With MACE-MPA-0+D3(BJ) (machine-learned potential), we obtain for SnGeS2Se2 in P1 a volume of 22.5 Å3/atom. Calculations on the (10-10) surface of hexagonal Zr2Co3Al in P6_3/mmc (film thickness 13.1 Å) with HSE yield a WF of 3.68 eV. With HISS, we obtain for Ti(Mo)^× in hexagonal TiTaMo2Co12 in P-6m2 (cell size N_atoms = 48) a density of electronic states g(E) within roughly 0.4 eV on either side of the Fermi level of 0.310 states/eV per atom. With r²SCAN, we obtain for Ti(Hf)^× (site 2 of 4) in a sheet of Hf4TiSSe9 (cell size N_atoms = 30) a valence band maximum below the vacuum level of 5.90 eV. With r²SCAN, we obtain for the (100) surface of tetragonal BaSr8Ca4 in I4/m (film thickness 22.1 Å) a mean distance to the closest neighbouring atom of 4.080 Å, a z_max − z_min of the slab's atomic positions of 21.87 Å and a minimum distance between any two atoms of 3.959 Å. With PET-OMat-S (machine-learned potential), we obtain for monoclinic CdPb5S6 in C2/m a volume of 26.1 Å3/atom. Calculations on Fe4CoB2Si in Fmmm with PBEsol+DMFT yield a largest local d moment surviving at long times in the paramagnet of 0.962 Bohr magnetons and an instantaneous d-shell moment (maximum over sites) of 1.943 Bohr magnetons. With r2SCAN+rVV10, we obtain for the (110) surface of tetragonal Ir2PtNiAl4 in P4mm (film thickness 4.2 Å) a surface energy σ of 2.22 J/m2. With PET-OMAD-S (machine-learned potential), we obtain for monoclinic Li3Ag8 in C2/m a bulk modulus of 77 GPa. With GGA-PBEsol, we obtain for the (010) surface of CN in Pnnm (15.8 Å film) a surface energy σ of 2.11 J/m2. With r2SCAN+D3(BJ), we obtain for a neutral W vacancy (next to 1 S and 5 Se) in TaW3S3Se5 in Pm (24-atom cell, from the pure elements) an energy of formation of 4.89 eV. Calculations on 2H-barium nickelate in P6_3/mmc with HSE yield a calculated band-gap energy of 3.33 eV. Calculations on the (010) surface of orthorhombic CdTe (cadmium telluride) in Pbca (film thickness 4.6 Å) with GGA-PBEsol yield a surface energy σ of 0.18 J/m2. With r²SCAN, we obtain for monoclinic Zr2TiPdNi3As4 in Pm a cell length a of 6.406 Å, a cell parameter along the b axis of 3.795 Å and a lattice parameter c of 7.300 Å. Calculations on tetragonal HfAuIn in I4/mmm with PET-OMat-S (machine-learned potential) yield a bulk modulus of 77 GPa. Calculations on the (001) surface of cubic Mn4CuS8 in F-43m (film thickness 13.8 Å) with WC (remark: not the ground state) yield a magnetic moment of 0.93 Bohr magnetons per atom. With DFT-LDA, we obtain for Ni(Au) (next to 7 In and 1 Sb) in trigonal Au3In4Sb2 in P3m1 (1 in every 12 substituted) (remark: doubtful: it includes the strain energy of another functional's geometry) an energy of substitution of 0.12 eV. Calculations on the (110) surface of monoclinic Ge5Te6 in C2/m (film thickness 11.6 Å) with r²SCAN yield an EA of 4.55 eV. Calculations on the (010) surface of orthorhombic Ag2CuZn3 in Cmmm (film thickness 6.3 Å) with WC yield a density of electronic states g(E) within roughly 0.2 eV on either side of the Fermi level of 0.398 states/eV per atom. With GGA-PBEsol, we obtain for orthorhombic Hf5W in Cmmm a volume of 20.5 Å3/atom. Calculations on Ga(Ge) (site 3 of 7) in monoclinic Ge7C in Pm (1 in every 28 substituted) with r2SCAN+rVV10 (remark: doubtful: it includes the strain energy of another functional's geometry) yield an energy of substitution of -0.10 eV. Calculations on V(Zr)^× in rhombohedral Zr3N2 in R-3c (cell size N_atoms = 30) with GGA-PBEsol yield a density of electronic states g(E) within roughly 0.4 eV on either side of the Fermi level of 0.533 states/eV per atom. Calculations on tetragonal LaCu2P2 in I4/mmm with HSE (remark: doubtful: it includes the strain energy of another functional's geometry) yield an E_f of -0.81 eV per atom. Calculations on the (100) surface of monoclinic Sc4GeO8 in C2/m (film thickness 5.0 Å) with SevenNet-l3i5+D3(BJ) (machine-learned potential) yield a surface energy σ of 1.25 J/m2.